Simulation summary

r2SCAN predicts that the monoclinic Ta3Nb7 (1 1 0) surface (C2/m) has a specific surface energy of 2.54 J m⁻².